Computed values

Compound  Space group  Theory  Electron effective mass [m0]
trigonal LaRhTeO6  P-31c, No. 163  DFT (r2SCAN)  3.80